Computed values

Al1 B1 N1 Sb1 (P3m1) (pressure: 4 GPa) was studied in PBEsol, where its electronic density of states near the Fermi level (within about 0.4 eV) equals 0.170 states/eV per atom.

SnZn6O7 (Imm2) was studied in LDA (remark: doubtful), where its electronic density of states near the Fermi level (within about 0.4 eV) equals 0.035 states/eV per atom.

Within PBE, Nb1 O8 Ru3 (Cmmm) ([100] axis strained uniaxially by -3%) is found to have an electronic density of states near the Fermi level (within about 0.4 eV) of 0.586 states/eV per atom, a strain energy Es of 6.637 meV per atom and a uniaxial stress (+ tensile, − compressive) of -5.925 GPa.

Within WC, Co1 Pd1 Ru2 Si8 (R3m) is found to have an electronic density of states near the Fermi level (within about 0.4 eV) of 0.365 states/eV per atom.

Within LDA, Ag3 Ir3 Mo2 W4 (Pm) is found to have an electronic density of states near the Fermi level (within about 0.4 eV) of 0.664 states/eV per atom.

Br1 Mn2 P1 (Cm) ([100] axis strained uniaxially by +1%) was studied in r2SCAN, where its electronic density of states near the Fermi level (within about 0.4 eV) equals 0.204 states/eV per atom and its maximum atom-resolved spin moment equals 3.976 μ_B.

Within LDA, Fe1 Sb1 (Cmcm) (biaxially strained by -2.4% in the (001) plane) is found to have an electronic density of states near the Fermi level (within about 0.4 eV) of 0.850 states/eV per atom and a maximum atom-resolved spin moment of 1.609 μ_B.

Within PBE, As1 Sb6 Si1 Zr10 (P-31m) ([0001] axis strained uniaxially by +1%) is found to have an electronic density of states near the Fermi level (within about 0.4 eV) of 0.489 states/eV per atom.

Within r2SCAN, Au1 Cu2 Sn3 (Cm) (biaxially strained by -0.75% in the (001) plane) is found to have an electronic density of states near the Fermi level (within about 0.4 eV) of 0.341 states/eV per atom, a strain energy Es of 0.909 meV per atom and a mean in-plane stress (negative in compression) of -0.943 GPa.

K2Sr8Si3S5 (Fmm2) (at 1 GPa) was studied in r2SCAN (remark: doubtful: the average over energy may be far from the value at the Fermi level itself, and can even change the other way), where its electronic density of states near the Fermi level (within about 0.4 eV) equals 0.466 states/eV per atom.

Within rev-vdW-DF2, B1 In1 N2 (R32) (pressure: 12 GPa) is found to have an electronic density of states near the Fermi level (within about 0.4 eV) of 0.116 states/eV per atom.

Pb2Si6CGe7 (P3m1) (at 0.5 GPa) was studied in PBE, where its electronic density of states near the Fermi level (within about 0.4 eV) equals 0.200 states/eV per atom.